1. FeOs3In12 [Amm2]: DFT-PBEsol (remark: doubtful: the gap is so narrow that the bands may be inverted) hole mass (harmonic mean over directions) 0.564 m_e